{"compound": "the reaction (EtCp)* + O* → cyclo[C(CHCH3)CHCHCHCH]* + OH* on Ru(10-11)", "method": "harmonic transition-state theory on r2SCAN+rVV10//rev-vdW-DF2", "remark": "the same calculation in rev-vdW-DF2 missed its lab check on barriers", "base-10 logarithm of the per-site forward rate constant in s⁻¹ at 200 °C and unit coverages": 0.5, "base-10 logarithm of the per-site forward rate constant in s⁻¹ at 300 °C and unit coverages": 2.7, "base-10 logarithm of the per-site forward rate constant in s⁻¹ at 400 °C and unit coverages": 4.3, "lg(k_rev/s⁻¹) at 300 °C, site-normalised, unit coverages": 1.4}